Simulation summary

## a-Si3N4 with 4.3 NH2/nm² and 4.3 NH/nm², reaction N-H* + MoCl5 → N-MoCl4* + HCl at a full inhibitor layer of octylphosphonic acid (bound by OctPO3H2 + NH2* → PC8H18O3* + NH3; 4.3 per nm²), 1.16 nm² periodic slab, gas held at 10 Pa
transition-state theory on optB88-vdW//r2SCAN+rVV10 results
remark: not checked against measurements; from a constrained structure, not a true saddle; its edge-sharing tetrahedra may be unusually reactive; one patch of a glass that a learned potential made; other bonds change too; the slab has a lower form; with estimated vibrations
log10(k/s⁻¹) from the adsorbed state at 400 °C: -27.5

## pristine W(110), reaction WOCl4 → WOCl3* + Cl* at a full inhibitor layer of butanethiol (bound by BuSH → C4H9* + S* + ½ H2; 2.7 per nm²), less one molecule per cell,, 1.48 nm² periodic slab, gas held at 10 Pa
transition-state theory on optB88-vdW//r2SCAN+rVV10 results
remark: not checked against measurements; an unconfirmed saddle; with estimated vibrations
log10(k/s⁻¹) from the adsorbed state at 400 °C: 12.5

## a-SiO2 with a surface OH coverage of 4.1 per nm², reaction [C7H17NO2Si]H* + Hf(NMe2)4 → [C7H17NO2Si]Hf(NMe2)3* + HNMe2 (Hf(NMe2)4 = tetrakis(dimethylamido)hafnium) at a full inhibitor layer of (3-aminopropyl)triethoxysilane (bound by APTES + H* → SiC7H18NO2* + C2H6O; 1.4 per nm²), 1.45 nm² periodic slab, gas held at 10 Pa
transition-state theory on rev-vdW-DF2//r2SCAN+rVV10 results
remark: not checked against measurements; a higher saddle may lie on the way; one patch of a glass that a learned potential made; the slab has a lower form; with estimated vibrations
log10(k/s⁻¹) from the adsorbed state at 250 °C: 9.8

## a-Al2O3 with a surface OH coverage of 7.2 per nm², reaction O-H* + Mo(PhEt)2 → O-Mo(PhEt)(PhEt·H)* (Mo(PhEt)2 = bis(ethylbenzene)molybdenum) at a full inhibitor layer of aniline (bound by aniline + OH* → C6H6N* + H2O; 4.5 per nm²), less one molecule per cell,, 1.11 nm² periodic slab, gas held at 10 Pa
transition-state theory on HSE06-D3(BJ)//r2SCAN+rVV10 results
remark: not checked against measurements; from a constrained structure, not a true saddle; one patch of a glass that a learned potential made; the slab has a lower form; with estimated vibrations
log10(k/s⁻¹) from the adsorbed state at 250 °C: -55.8

## amorphous HfO2 with 6.7 OH per nm², reaction SiMe3Cl → SiMe3* + Cl* (SiMe3Cl = chlorotrimethylsilane), 1.19 nm² cell, gas at 10 Pa
transition-state theory on rev-vdW-DF2//r2SCAN+rVV10 results
remark: this method missed its lab check on sticking probabilities; a lower path may exist; one patch of a glass that a learned potential made; with estimated vibrations
log10(k/s⁻¹) from the adsorbed state at 250 °C: 1.8

## pristine Ru(0001), reaction Hf(NEtMe)4 → Hf(NEtMe)3* + NEtMe* (Hf(NEtMe)4 = tetrakis(ethylmethylamido)hafnium) at a full inhibitor layer of acetic acid (bound by AcOH → C2H3O2* + ½ H2; 7.6 per nm²), less one molecule per cell,, 1.57 nm² periodic slab, gas held at 10 Pa
transition-state theory on optB88-vdW//r2SCAN+rVV10 results
remark: not checked against measurements; from a constrained structure, not a true saddle; with estimated vibrations
log10(k/s⁻¹) from the adsorbed state at 250 °C: -26.1